Computed values

crystal	symmetry	functional	total magnetic moment per atom [μB/atom]
CoZn2Te3	Imm2	GGA-PBE	0.43